Computed values

tetragonal GaIr2Mn5 [P-4m2] by DFT-r2SCAN → net spin moment 0.53 Bohr magnetons per atom
Zn4Sn5Bi6Te [F-43m] by r²SCAN+rVV10 → heat of formation -0.01 eV per atom
triclinic VFeLa2O6 [P-1] by r²SCAN+U (remark: the magnetic order is undecided) → net spin moment 0.00 Bohr magnetons per atom
orthorhombic BiAgSr(210) [Pnma] by r²SCAN+rVV10 → VBM depth below vacuum 3.75 eV
hexagonal Ir3NiCoLa [P-6m2] by DFT-r2SCAN → heat of formation -0.38 eV per atom
LaAuS [I41/acd] by r²SCAN+rVV10 → crystallographic density Dx 8.82 g/cc, decomposition energy (negative if stable) 33 meV/atom, E_coh per atom 5.42 eV per atom, total DOS at the Fermi energy 0.21 per eV per atom
Li5In2VS8 [P-42m] by DFT-HSE06 → theoretical electronic band gap 2.61 eV
YPtIn [Pnma] by DFT-r2SCAN → shear modulus G 27 GPa, elastic modulus 75 GPa
hexagonal Mo4HfC5 [P6_3/mmc] by DFT-r2SCAN → average volume per atom 10.7 Å^3/atom
rhombohedral AlCoO3 [R-3] by DFT-r2SCAN → B0 263 GPa
trigonal V2In2Te5 [P3m1] by r²SCAN+rVV10 → crystallographic density Dx 6.17 g/cc, decomposition energy (negative if stable) 91 meV/atom, E_coh per atom 3.51 eV per atom, total DOS at the Fermi energy 0.43 per eV per atom
monoclinic VMg2O3 [Cm] by r²SCAN+U → crystallographic density Dx 4.27 g/cc, decomposition energy (negative if stable) 5 meV/atom
NaInI4 [P212121] by r²SCAN+rVV10 → crystallographic density Dx 4.43 g/cc, E_coh per atom 2.49 eV per atom
rhombohedral BaSiH6 [R-3m] by DFT-r2SCAN → weight fraction released as H2 in the first step 2.35 %
triclinic TaFeAcSrO6 [P1] by r²SCAN+U → O2 release energy 6.65 eV per molecule, weight fraction released as O2 in the first step 1.6 %
MnBe4Al [P-6m2] by DFT-r2SCAN → shear modulus G 140 GPa, elastic modulus 301 GPa